{"formula": "(001) orthorhombic CrB surface", "case": "film 8.7 angstroms in thickness", "xc": "r2SCAN meta-GGA", "remark": "doubtful", "work function [eV]": 4.9, "experiment": "CrB (Cmcm): work function 3.03 eV (298 K)"}
{"formula": "C54-TiSi2", "case": "vanadium on the Ti site, 8.33% V doping", "xc": "r2SCAN meta-GGA", "density of states within about 0.4 eV of the Fermi level [states/eV per atom]": 0.324}